## Co2Sb2TaY [Pmn2_1, orthorhombic]
HSE06 results
calculated E_g (direct): 1.40 eV
calculated E_gap with SO coupling: 1.34 eV
calculated E_g^dir (with SOC): 1.40 eV